DFT results

r2SCAN predicts that Sn3PbO8 (Pm) has an average bond length from Pb to its 7 closest atoms of 2.227 Å and an average bond length from Sn to its 7 closest atoms of 2.156 Å.